A Ga atom (bonded to 4 O at 1.84 to 1.87 Å) in amorphous In-Ga-O with In:Ga = 1:5 (pristine, quenched model 7) was studied in r²SCAN with semicore states (remark: such values missed their lab check; a learned potential made the glass), where its gallium-71 quadrupolar coupling C_Q equals -12.0 MHz.